Computed values

Within PBEsol, Pb2BiTaO6 in Amm2, no. 38 is found to have a cell length a of 8.058 angstrom, a b-axis lattice constant of 6.337 angstrom, a unit cell dimension c of 6.499 angstrom, a calculated density of 9.009 g/cm³, a mean nearest-neighbour distance of 2.066 angstrom and a mean bond length at the Pb site for 3-fold coordination of 2.367 angstrom.
Within rev-vdW-DF2, a sheet of GeSb2Se4 (two layers, turned 180°, Se over Se) is found to have a cell length a of 3.992 angstrom, a mean nearest-neighbour distance of 2.786 angstrom, a height difference Δz between the highest and lowest atoms of 24.65 angstrom and a spacing d between monolayer centers in the bilayer of 14.14 angstrom.
Within rev-vdW-DF2, a sheet of GeBiSbTe4 is found to have a cell length a of 4.272 angstrom, a mean nearest-neighbour distance of 3.000 angstrom and a height difference Δz between the highest and lowest atoms of 11.23 angstrom.
A sheet of carbon (parallel bilayer, C-on-C stacking) was studied in rev-vdW-DF2, where its cell length a equals 2.468 angstrom, its mean nearest-neighbour distance equals 1.425 angstrom, its height difference Δz between the highest and lowest atoms equals 3.580 angstrom and its spacing d between monolayer centers in the bilayer equals 3.580 angstrom.